Formula, Symmetry, System, Method, Plasma energy of the free electrons [eV]
Li2CaMg2Tl5, No. 123, "wavelength: 300, thickness: 10", "PBEsol, from the optical spectrum", 6.88
LiCuAl, No. 156, -, "r2SCAN, from the optical spectrum", 6.56